DFT results

compound	space group	case	method	remark	b(⁹¹Zr) (axial hf coupling, A∥ = a + 2b) [MHz]
monoclinic ZrO2	-	(Hf_Zr + Ti_Zr) complex, charge -2, spin 1, about C1 symmetry, nucleus: Zr with 7 O at 1.98 to 2.32 Å, 3.93 Å from the atom with the most spin	PBEsol on HSE06 geometries	hardly checked against measurements for such a metal; the isotropic part lacks core polarization	0.61
HfZrO4	Pc	Sr on Hf's site next to W on Hf's site, polar orthorhombic phase, Hf and Zr in alternate (001) planes, charge +1, spin 1/2, about C1 symmetry, nucleus: Zr with 7 O at 2.02 to 2.33 Å, 2.1 Å from the atom with the most spin	DD-PBE0 on HSE06 geometries	this charge is never the stable one; the isotropic part lacks core polarization	0.82